Calculated properties

Q: What does DFT (PBEsol) give for Y2Se3 (C2/c)?
A: The bulk modulus B0 is 47 GPa.